Simulation summary

| Formula | Symmetry | Case | Theory | Remark | Formation energy [eV] |
|---|---|---|---|---|---|
| Sc2Ni3Sn2 | R3m | neutral Ni vacancy (8-fold site), 28-atom cell, from the pure elements | r2SCAN | doubtful: a label or description may not fit the structure that was computed | 0.94 |
| Ga3InSb4 | P3m1, no. 156 | neutral Ga-on-In antisite (Ga_In), 32-atom cell, μi = μi(pure element) | PET-OMat-S (machine-learned potential) | - | -0.16 |
| Hf3Ti2VN6 | P3m1 | neutral Ti vacancy (site 2 of 2), 48-atom cell, from the pure elements | r2SCAN+rVV10 | doubtful: it includes the strain energy of another functional's geometry | 3.35 |
| Gd2Si2O7 | C2/m | neutral O vacancy (site 1 of 3), 33-atom cell, from the pure elements | SevenNet-l3i5+D3(BJ) (machine-learned potential) | - | 5.96 |
| Al6CoGe2 | P31m, no. 157 | neutral Al-site vacancy (V_Al) (10-fold site), 27-atom cell, μi = μi(pure element) | HSE06 | doubtful: it includes the strain energy of another functional's geometry | 1.42 |
| Ni3RuSi8 | Fmmm, no. 69 | neutral Ni-site vacancy (V_Ni) (site 2 of 2), 24-atom cell, μi = μi(pure element) | LDA | doubtful: it includes the strain energy of another functional's geometry | 2.52 |
| Nb4TiC4 | I4/m, no. 87 | neutral Ti-site vacancy (V_Ti), 36-atom cell, μi = μi(pure element) | BEEF-vdW | doubtful: it includes the strain energy of another functional's geometry | 3.67 |
| AuRb4Br3 | Cmmm, no. 65 | neutral Rb-site vacancy (V_Rb) (next to 1 Au and 5 Br), 32-atom cell, μi = μi(pure element) | r2SCAN | - | 4.52 |
| zinc diarsenide | I4_122, no. 98 | neutral As self-interstitial (As_i), As-rich case, periodic cell with 24 atoms | LAK | doubtful: it includes the strain energy of another functional's geometry | 2.92 |
| Sn4ZrS2Se8 | P3m1, no. 156 | neutral Se-on-Sn antisite (Se_Sn) (site 1 of 4), 45-atom cell, μi = μi(pure element) | r2SCAN+D3(BJ) | - | 2.22 |
| Cu5RuTi6 | P4mm, no. 99 | neutral Ti-on-Ru antisite (Ti_Ru), 48-atom cell, μi = μi(pure element) | vdW-DF2 | doubtful: it includes the strain energy of another functional's geometry | 1.10 |
| Ga8N3P3Sb2 | Pm, no. 6 | neutral Li interstitial (Li_i), 32-atom cell, μi = μi(pure element) | LDA | doubtful: it includes the strain energy of another functional's geometry | -1.00 |
| Al6Ti7 | R-3m, no. 166 | neutral Ti-on-Al antisite (Ti_Al), Al-rich case, periodic cell with 52 atoms | HSE06 | doubtful: it includes the strain energy of another functional's geometry | 2.23 |
| VRb2Cl5Br | I4mm, no. 107 | neutral vanadium self-interstitial, 36-atom cell, μi = μi(pure element) | r2SCAN+D3(BJ) | doubtful: the run may have ended in a false, metastable or unconverged electronic or spin state | -3.45 |
| Ba2SrAg | R3m | neutral H interstitial, 28-atom cell, from the pure elements | PBEsol | - | -0.88 |
| Al2In2P3As | Fmm2, no. 42 | neutral Al-on-In antisite (Al_In), 32-atom cell, μi = μi(pure element) | HSE06 | doubtful: it includes the strain energy of another functional's geometry | -0.70 |